Calculated properties

Within r2SCAN+rVV10, the band of the bend of NH bonded to C and Si (the lower in wavenumber of 2 such; one mode per cell) at the reacting site before the step O-H* + O-SiH2(NHtBu)* → (O)2SiH2* + tBuNH2 (earlier: SiH2(NHtBu)2 binds at O-H and loses NHtBu as tBuNH2) on a-InGaZnO4 (6.9 OH/nm²) (1.2 nm² surface cell) (remark: one small patch, and a learned potential made the glass) is found to have a share of the named motion in the band of 62 %.
Within r2SCAN+rVV10, the band of the skeletal bend at Mo bonded to five F and two O (mixed with the skeletal bend at Hf bonded to F and six O; the higher in wavenumber of 2 such; one mode per cell) at the reacting site after the step O-H* + MoF6 → O-MoF5* + HF on hydroxylated monoclinic HfO2(-111) with terminal and bridging OH densities of 2.3 and 2.3 nm⁻² respectively (1.3 nm² surface cell) (remark: other bonds also changed, which the equation doesn't show; the product may have lower forms; less sure, as it couples to atoms that were held) is found to have a share of the named motion in the band of 45 %.
Within r2SCAN+rVV10, the band of the umbrella of CH3 bonded to C (3 modes per cell) at the reacting site after the step Ru(dmbd)(CO)3 → Ru(dmbd)(CO)2* + CO* (dmbd = 2,3-dimethylbutadiene) on bare Al(111) (1.1 nm² cell) (remark: the product may have lower forms) is found to have a share of the named motion in the band of 63 %.
Within r2SCAN+rVV10, the band of the skeletal bend at W bonded to five F and three Ru (mixed with the Ru-F stretch of F bonded to Ru and W; the lower in wavenumber of 2 such; one mode per cell) at the reacting site after the step WF6 → WF5* + F* on pristine Ru(0001) (1.0 nm² surface cell) (remark: the product may have lower forms) is found to have a share of the named motion in the band of 41 %.
Within r2SCAN+rVV10, the band of the wag of CH2 bonded to C and three Mo (one mode per cell) at the reacting site after the step ZnEt2 → ZnEt* + Et* on pristine Mo(110) (1.1 nm² surface cell) (remark: the product may have lower forms) is found to have a share of the named motion in the band of 73 %.
The band of the wag of NH2 bonded to Hf and Si (mixed with the twist of NH2 bonded to Hf and Si; the highest in wavenumber of 3 such; one mode per cell) at the reacting site after the step N-H* + HfCl4 → N-HfCl3* + HCl on β-Si3N4(0001) covered with NH2 (6.0 nm⁻²) and NH (6.0 nm⁻²) (1.5 nm² surface cell) was studied in r2SCAN+rVV10 (remark: the product may have lower forms), where its share of the named motion in the band equals 65 %.
The band of the bend of CH bonded to two C and Ru (mixed with the wag of CH2 bonded to two C; the 3rd highest in wavenumber of 8 such; one mode per cell) at the reacting site after the step Ru(chd)(CO)3 → Ru(chd)(CO)2* + CO (chd = 1,3-cyclohexadiene) on Q³ α-cristobalite SiO2(101) surface (4.9 SiOH nm⁻²) (1.6 nm² surface cell) was studied in r2SCAN+rVV10 (remark: the product may have lower forms), where its share of the named motion in the band equals 71 %.